Computed values

## cubic aluminum arsenide (AlAs) [F-43m], (111) CTB, rotation-type twin, compressed by 3% perpendicular to the fault plane, constant-stress enthalpy including the work term, boundary-to-boundary separation 35 Å
TASK on r2SCAN geometries results
remark: not checked against measurements; a shift away from the gap comes only from the repetition
computed band gap narrowing: -0.052 eV
valence band edge relative to the perfect crystal's: 0.000 eV
conduction band edge relative to the perfect crystal's: 0.052 eV

## transition state for gas-phase oxidative addition of SiH₄ to PtCl₂(CO) to give PtH(SiH₃)Cl₂(CO), reaction step 2 of 2 on the singlet potential energy surface
ωB97X-D3(BJ) results
magnitude of the imaginary frequency: 20 cm-1
total Hirshfeld charge on the first reactant's atoms: -0.07 e

## amorphous InGaZnO₄ with a low mass density of 5.24 g cm⁻³, O atom (bonded to 1 In, 1 Ga and 1 Zn; 3.04 Å from the defect) at an O vacancy (charge 0; the missing O was bonded to 1 In and 2 Zn; nearest metals In at 1.7 Å, Zn at 1.7 Å, Zn at 2.9 Å, Ga at 3.1 Å and Ga at 3.3 Å)
r²SCAN results
remark: such values missed their lab check; a learned potential made the glass
quadrupole coupling C_Q of ¹⁷O: 4.13 MHz
field-gradient asymmetry η: 0.28

## gaseous Rh4F20 in the saturated vapor over solid Rh4F20, molecular solid, space group: P21/c, formula units per primitive cell: 2
PBE0-D4//rev-vdW-DF2 results
remark: the same calculation in rev-vdW-DF2 missed its lab check on differences between like compounds; melting and decomposition are ignored; the crystal's vibrations may need more k-points; a free molecule has an imaginary mode; a free molecule's electronic state is unsure
mole fraction (at the temperature where the vapor pressure is 1 Torr): 1

## Si_2O≡Si dangling bond near the Si(001)/HfSiO₄ interface, 0.6 Å into the Si from interface 2, the lower (001) face of Si against HfSiO4, total charge 0, reaction: Si• + H2 → Si-H + H
r²SCAN results
remark: one path at one site in one model; the released atom ends up bonded, not free; only H's modes are counted; the same calculation in HSE06 missed its lab check
zero-point correction to the forward barrier (with hydrogen): -0.115 eV
zero-point correction to the forward barrier (with deuterium): -0.082 eV
zero-point correction to the reverse barrier (with hydrogen): -0.164 eV
zero-point correction to the reverse barrier (with deuterium): -0.116 eV
zero-point correction to the reaction energy (with hydrogen): 0.049 eV
zero-point correction to the reaction energy (with deuterium): 0.035 eV

## GaN(10-10) (clean surface), etch step NF3(g) → 3 F (each on 1 Ga) + N (on 1 N), which frees N2 (NF3 breaking its N-F bond), supercell cross-section 0.99 nm²
transition-state theory on r2SCAN+rVV10 results
remark: not checked against measurements
log10 of the rate of crossing the barrier in s⁻¹ (from the gas at 1 Torr, per free site, 600 °C): 4.2
log10 of the rate constant of crossing the barrier in s⁻¹ (from the adsorbed state, 25 °C): 11.9

## transition state 2 of the aqueous-phase Si(OSiH₃)₂(OH)-OSiH₃ + H₂SO₄ reaction (Si–O scission, cluster model of SiO₂), 3 further explicit waters, etchant at 1 mol/L, its parts already together, associative path; at this point: Si-O breaks
B3LYP-D4/C-PCM results
Si-O distance (bond to the leaving group): 2.326 Å
magnitude of the imaginary frequency: 100 cm-1

## gas-phase reaction SeF2 + NH3 → SeF(NH2) + HF
ωB97M-V//PBE0-D3(BJ) results
remark: not checked against measurements
reaction enthalpy at 298 K: -49.0 kJ/mol
Gibbs energy of reaction at 298 K and 1 bar: -47 kJ/mol
Gibbs energy of reaction at 500 K and 1 bar: -46 kJ/mol
Gibbs energy of reaction at 700 K and 1 bar: -46 kJ/mol

## reaction of AlCl₃ with HI to form AlCl₂I and HCl in the gas phase
transition-state theory with Eckart tunneling on PW6B95-D3(BJ)//ωB97X-D3(BJ) results
remark: the same calculation in ωB97M-V missed its lab check on rates
log10 of the rate constant in cm³ molecule⁻¹ s⁻¹ (100 °C, high-pressure limit): -12.4
log10 of the rate constant in cm³ molecule⁻¹ s⁻¹ (200 °C, high-pressure limit): -12.5
log10 of the rate constant in cm³ molecule⁻¹ s⁻¹ (300 °C, high-pressure limit): -12.6
log10 of the rate constant in cm³ molecule⁻¹ s⁻¹ (400 °C, high-pressure limit): -12.6

## gas-phase reaction ZnMe(NC4H8) → ZnMe + NC4H8, NC4H8: pyrrolidino
ωB97M-V//PBE0-D3(BJ) results
remark: not checked against measurements
bond dissociation enthalpy at 298 K: 282.3 kJ/mol
Gibbs energy of reaction at 298 K and 1 bar: 236 kJ/mol
Gibbs energy of reaction at 500 K and 1 bar: 202 kJ/mol
Gibbs energy of reaction at 700 K and 1 bar: 167 kJ/mol

## P at the Σ9 (221)[1-10] symmetric tilt grain boundary in fcc Rh, one solute atom per 0.87 nm²
RPBE results
remark: only its sign in r2SCAN was checked against measurements
Rice-Wang change in the work of separation per solute atom (negative if embrittling) (solute at its most stable site on either fracture surface): -0.38 eV

## gas-phase DEA reaction WOF₄ + e⁻ → WF₄ + O⁻
r2SCAN-D4//ωB97X-D3(BJ) results
remark: not checked against measurements
thermochemical threshold energy at 0 K: 6.03 eV

## methylated a-SiO₂ (SiOCH model) with 2.8 Si-CH₃ and 1.4 OH per nm², reaction O-H* + CoCp(CO)2 → O-Co(CO)2* + CpH (CoCp(CO)2 = dicarbonyl(cyclopentadienyl)cobalt), 1.45 nm² surface unit cell, gas-phase pressure of 10 Pa
transition-state theory on r2SCAN+rVV10 results
remark: not checked against measurements; a structure isn't fully relaxed; one patch of a glass that a learned potential made; the slab may have a lower form
Arrhenius activation energy of desorption of the gaseous product (250 °C): 0.72 eV
log10 of the prefactor of desorption of the gaseous product in s⁻¹ (250 °C): 17.2
log10 of the rate constant of desorption of the gaseous product in s⁻¹ (250 °C): 10.3

## Zn-Mo co-doped wurtzite GaN with 12.5% Zn and 4.17% Mo on the cation sites, zero stress, one Ga₄₀Zn₆Mo₂N₄₈ special quasirandom structure (SQS)
r2SCAN+rVV10 results
effective coordination number of N: 3.9
mean bond length of N: 1.947 Å

## orthorhombic nickel silicide (Ni₂Si) [Pnma], migration of the carbon interstitial, direction of minimum diffusion coefficient: [100]
PBEsol + harmonic transition-state theory on rescaled r2SCAN geometries and vibrations results
remark: not checked against measurements
log10 of the diffusivity in m²/s (100 °C): -24.3
log10 of the diffusivity in m²/s (400 °C): -16.0
log10 of the diffusivity in m²/s (800 °C): -12.2
activation energy of diffusion (Arrhenius slope at 400 °C): 1.37 eV
log10 of the diffusion prefactor D0 in m²/s (400 °C): -5.7

## rutile GeO2 [P42/mnm], F on O's site next to a vacancy of Ge, charge -3, atom: Ge with 5 O at 1.74 to 1.95 Å and 1 F at 1.90 Å, 1.9 Å from the defect
HSE06 ΔSCF on r2SCAN geometries results
remark: such values missed their lab check
core-level Ge 2p binding-energy shift (relative to the perfect crystal): -0.87 eV

## isolated neutral P–Sn atom pair, interaction energy as a fraction of the bare internuclear repulsion, lowest state identified
scalar-relativistic r2SCAN results
remark: not checked against measurements
screening function (0.25 Å apart): 0.185
screening function (0.3 Å apart): 0.148
screening function (0.35 Å apart): 0.120
screening function (0.4 Å apart): 0.0962
screening function (0.45 Å apart): 0.0781
screening function (0.5 Å apart): 0.0643

## aqueous [Co(C6H4N3)(H2O)5]²⁺, octahedral, quintet, ligand bound by 1 ring N; ligand, in any protonation state: benzotriazole
B3LYP-D4/C-PCM with no outer waters results
remark: a ligand is largely a radical, so the oxidation state is only formal
bond length from Co to the ligand's ring N: 2.098 Å
shortest bond length from Co to water: 2.117 Å
longest bond length from Co to water: 2.137 Å

## hydroxylated ZrO₂(-111) in the monoclinic phase, with 4.5 bridging OH/nm², reaction MoO2Cl2 → MoO2Cl* + Cl*, simulation cell cross-section 1.33 nm²
HSE06-D3(BJ)//r2SCAN+rVV10 results
remark: r2SCAN+rVV10 missed its lab check on barriers; other bonds change too
transition-state energy (relative to the separated reactants): -2.38 eV

## freestanding (110)-oriented tetragonal Hf₀.₅Zr₀.₅O₂ (P42/nmc) thin film with a thickness of 6 cation layers, orientation given in the axes of a 3.6 × 3.6 × 5.2 Å cell, Hf planes alternating with Zr planes, 3 H₂O per surface, in-plane cell area 26 Å²
r2SCAN+rVV10 results
remark: not checked against measurements
energy relative to the bulk monoclinic (P21/c) phase and free H2O at 0 K: -76.5 meV per cation
energy of the crystal that it was cut from relative to the bulk monoclinic (P21/c) phase: 94.9 meV per cation

## intralayer S interstitial in freestanding monolayer 2H-MoS₂ under 2% biaxial compressive strain
dielectric-dependent range-separated hybrid r2SCAN results
remark: the same atoms are lower as another defect; such values missed their lab check
transition level above valence band (0/-1): 2.39 eV
transition level below conduction band (0/-1): 0.63 eV
transition level relative to the vacuum level (0/-1): -4.19 eV

## CuAu-ordered GaAlAs2 [P-4m2], Ge on Ga's site, an ordered alloy
HSE results
remark: not converged with the cell's size; this method missed its lab check on levels
emission width at 300 K (hole capture at charge 0): 0.25 eV

## reaction NH* → H* + N* on N/Ti-terminated TiN(100)
rev-vdW-DF2 results
N-H distance in the transition state (breaking bond): 1.32 Å
magnitude of the transition state's imaginary frequency (rigid slab): 1277 cm-1
net Bader charge on the adsorbate in the transition state: -0.46 e
zero-point correction to the forward barrier: -0.09 eV

## gas-phase ion-pair formation e⁻ + AlH(OiPr) → Al(OiPr)⁺ + H⁻ + e⁻
B2GP-PLYP-D3(BJ)//ωB97X-D3(BJ) results
remark: not checked against measurements
thermochemical threshold energy at 0 K: 9.35 eV